Simulation summary

With SCAN, we obtain for tetragonal ordered Al0.5In0.5Sb (P-4m2, #115) a calculated smallest direct gap of 0.848 eV.

With PBE+D3, we obtain for InGaAlP3 (P3m1) a formation energy of -0.43 eV/atom.

With vdW-DF-C09, we obtain for rhombohedral ordered In0.25Ga0.75Sb (R3m, #160) (at 4 GPa) a volume of 28.6 Å³/atom.

Calculations on Ge3Sn3N8 (Pm) with GGA-PBE yield a volume of 15.1 Å³/atom.

With PBE+D3(BJ), we obtain for VSeClBr (Imm2) a magnetic moment of 0.27 μB/atom.

With LDA, we obtain for orthorhombic HfZrTiN3 (Imm2, #44) (-1.6% biaxial strain in the (001) plane) a density of states within about 0.2 eV of the Fermi level of 0.379 states/eV per atom.

Calculations on SnSi3C4 (P-43m) with GGA-PBE yield a hole mass (harmonic mean over directions) of 0.597 m_e, a shear modulus (Hill average) of 145.9 GPa, a Young's modulus (Hill average) of 347.2 GPa, an elastic constant C11 of 322.6 GPa and an elastic constant C12 of 118.6 GPa.

Calculations on tetragonal Na2Zn2CSe (P4mm, #99) (-1.2% uniaxial strain along [001]) with RPBE+D3 yield a hole mass (harmonic mean over directions) of 0.807 m_e.

Calculations on Y2CdP2Br2 (R3m) with LDA (remark: doubtful: the gap is so narrow that the bands may be inverted) yield a hole mass (harmonic mean over directions) of 1.585 m_e.

With rev-vdW-DF2, we obtain for trigonal ScGe2SbTe5 (P3m1, #156) (at 0.5 GPa) a change in volume of -1.137 %.

With PET-OMAD-S+D3(BJ) (machine-learned potential), we obtain for orthorhombic ordered Hf0.5Ti0.5SiO4 (Pmmm, #47) (-1.5% biaxial strain in the (010) plane) a volume of 9.3 Å³/atom.

Calculations on trigonal Ge4SiC3 (P3m1, #156) (at 1.5 GPa) with GGA-PBE yield a density of states within about 0.2 eV of the Fermi level of 0.316 states/eV per atom.